Calculated properties

At the r²SCAN+rVV10 level, the orthorhombic AlCoNb (100) surface in Pnma (6.0 Å film) shows a surface formation energy of 2.80 J/m^2.
According to r2SCAN, the hexagonal Al₃CuNi₂Y₃ (101̄0) surface in P6̄2m (12.1 Å film) has a surface formation energy of 1.61 J/m^2.
At the r²SCAN+SOC level, the (11-20) surface of BaLaZn2Si2 in P-3m1 (4.2 Å film) shows a surface formation energy of 1.01 J/m^2.
At the PET-OMAD-S+D3(BJ) (machine-learned potential) level, the tetragonal BeTe₂Zn (110) surface in I4̄2d (8.3 Å film) shows a surface formation energy of 0.68 J/m^2.
At the r2SCAN level, the tetragonal Br₅CsRb₄ (001) surface in I4/mmm (17.3 Å film) shows a surface formation energy of 0.12 J/m^2.
According to r2SCAN, the orthorhombic CuPd₂Pt (001) surface in Cmcm (7.6 Å film) has a surface formation energy of 1.79 J/m^2.
At the r²SCAN+rVV10 level, the (11-20) surface of alpha-Ga2O3 in R-3c (10.0 Å film) shows a surface formation energy of 1.94 J/m^2.
At the LDA level, the monoclinic I₅In₂Tl₃ (100) surface in C2/m (14.0 Å film) (remark: doubtful: it includes the strain energy of another functional's geometry) shows a surface formation energy of 0.18 J/m^2.